Calculated properties

| Crystal | Space group | Method | Result |
|---|---|---|---|
| SrCa2YRh | P4/mmm | DFT (r2SCAN) | plasma frequency 2.88 eV; root-mean-square Fermi velocity 4.68 ×10⁵ m/s; ρ_0 × λ 29.6 ×10⁻¹⁶ Ω m²; lowest plasma frequency ω_p 2.78 eV; largest intraband plasma frequency 3.06 eV; ρ × λ (best axis) 27.2 ×10⁻¹⁶ Ω m² |
| C6H18N16O6 | P-1, No. 2 | r²SCAN+rVV10 shifted to the HSE06 gap | Abbe coefficient 6.8 |
| ZnCuK2F6 | P4/mbm, No. 127 | r²SCAN+U | spontaneous magnetization 0.088 T |
| Fe6VSi | P4/mmm, No. 123 | r²SCAN + spin-orbit coupling | Si orbital moment for magnetization along the c axis -0.002 μB; local orbital moment on Si for spin quantisation along the a axis -0.003 μB |
| Cs2CrCl5·4H2O | C2/c, No. 15 | r²SCAN+U shifted to the HSE06 gap | direct absorption onset at α = 10 μm⁻¹ 6.04 eV |
| CoEuCeH6 | F-43m, No. 216 | DFT (r2SCAN) | electric field gradient V_zz at Eu -0.40 ×10²¹ V/m²; electric field gradient asymmetry η at the europium nucleus 0.00; unsigned quadrupole coupling constant (QCC) of Eu 8.65 MHz; position of the highest-frequency peak in the europium NQR spectrum 2.60 MHz; electric field gradient V_zz at Co 0.43 ×10²¹ V/m²; electric field gradient asymmetry η at the cobalt nucleus 0.00 |
| AlAuZr2 | P4/mmm, No. 123 | DFT (r2SCAN) | electric field gradient V_zz at Au -13.7 ×10²¹ V/m²; electric field gradient asymmetry η at the gold nucleus 0.00 |
| LaCuO3 | Pm-3m | DFT (r2SCAN) | electric field gradient V_zz at Cu 0.00 ×10²¹ V/m² |